DFT results

VMoRu (100) surface [P4/nmm, No. 129], 4.5 Å slab by BEEF-vdW → net moment 0.34 μB/atom
Heusler MnRu2Ga (110) surface [Fm-3m, No. 225], 6.3 Å slab by r2SCAN (remark: not the ground state) → net moment 0.70 μB/atom
LaVN2 (10-10) surface [P3121, No. 152], 11.2 Å slab by r2SCAN → net moment 0.30 μB/atom
Co2Ni3As2, (010) film, about 11 Å thick (on the ordered crystal's own axes), with Fe for the outermost Co by r2SCAN → net moment 0.60 μB/atom
FePdNi3 [P-1, No. 2] by PBEsol → net moment 1.00 μB/atom
Ni8P [I4/mmm, No. 139] by HSE06 → net moment 0.62 μB/atom
Co4Cu [I4/m], (101) surface, 8.9 Å film by r2SCAN → net moment 1.52 μB/atom
Fe6Co3Ni3Pt2 [Amm2, No. 38] by EV93 → net moment 1.75 μB/atom
Sr2CuOsO6 [I4/m], (100) surface, 5.3 Å film by LDA → net moment 0.00 μB/atom
Ir2CoZn, (100)-oriented film, ≈9-Å-thick layer by PBEsol (remark: doubtful) → net moment 0.22 μB/atom
Cs2MnF2Cl4 [I4/mmm], (100) surface, 10.3 Å film by r2SCAN+rVV10 → net moment 0.33 μB/atom
Fe3Co4, (001)-oriented film, ~10 Å thick ({100} of the parent cubic lattice), outermost Co replaced by Mn by r2SCAN → net moment 2.89 μB/atom
Fe2Nb2O7 [C2/m], (110) surface, 10.0 Å film by MVS → net moment 0.73 μB/atom
RbMgMnCl6 (100) surface [C2, No. 5], 6.5 Å slab by HSEsol → net moment 0.44 μB/atom
Fe2Al [P-3m1], (0001) surface, 5.1 Å film by HSE06 → net moment 1.78 μB/atom
Co4RhNiAl6 [Imm2] by HSE06 → net moment 0.33 μB/atom